Calculated properties

At the LAK on r²SCAN geometries level, the nearest metal to an H on metal at an O vacancy holding one H (charge -1; with two electrons trapped on metals) in non-crystalline InGaZnO$_4$ formed by cooling at 3 kelvin per picosecond (remark: such values missed their lab check; a learned potential made the glass; some sites may ionize in a larger cell; some sites include a lasting rearrangement of the glass; most sites are probably less stable than at charge +1) shows a magnitude of the ⁶⁷Zn quadrupole coupling constant C_Q, averaged over 14 sites where the metal is Zn of 22.3 MHz, a 14-site minimum of the magnitude of C_Q = eQV_zz/h for Zn-67 where the atom in question is Zn of 14.6 MHz, an upper end of the range of ⁶⁷Zn C_Q magnitudes across 14 sites occupied by zinc of 38.3 MHz, a ⁶⁷Zn NQCC (C_Q) magnitude scatter (1σ, N = 14 Zn sites) of 7.7 MHz, a ⁶⁷Zn NQCC magnitude abs(C_Q), averaged over the 11 sites where it is bonded to 3 O and 1 H of 22.0 MHz and a ⁶⁷Zn NQCC magnitude abs(C_Q), averaged over the 3 sites where it is bonded to 4 O and 1 H of 23.3 MHz.